Computed values

Na₂Sc₂ThTe₆ in C2/m, No. 12 by r²SCAN+rVV10 shifted to the HSE06 gap => calculated onset–gap separation (E_onset − E_gap) 0.75 eV, direct absorption edge (α = 10 μm⁻¹) 2.40 eV, α_dir(589 nm) 0.00 per μm, limiting efficiency of a 0.5-micrometre-thick solar cell based on the direct absorption spectrum 10.3 %